Calculated properties

Within r²SCAN, with a whole hole, K2Na3SiP3 [Pnma] (element: P, hole: whole) is found to have an energy of the first inflection in the phosphorus K-edge XANES in the full core-hole (FCH) approximation of 2141.8 eV, a position of the lowest-energy peak in the phosphorus K-edge X-ray absorption spectrum calculated with a full 1s core hole of 2143.1 eV, a cross-section σ at the first phosphorus K-edge NEXAFS peak with a full 1s hole of 0.096 Mb and an energy of the strongest P K-edge peak (full core hole) of 2147.3 eV. ZnGe(PO4)2 [C2/m] (element: P, hole: whole) was studied in r²SCAN, with a whole hole, where its energy of the first inflection in the phosphorus K-edge XANES in the full core-hole (FCH) approximation equals 2149.8 eV, its position of the lowest-energy peak in the phosphorus K-edge X-ray absorption spectrum calculated with a full 1s core hole equals 2152.4 eV, its cross-section σ at the first phosphorus K-edge NEXAFS peak with a full 1s hole equals 0.825 Mb and its energy of the strongest P K-edge peak (full core hole) equals 2152.4 eV.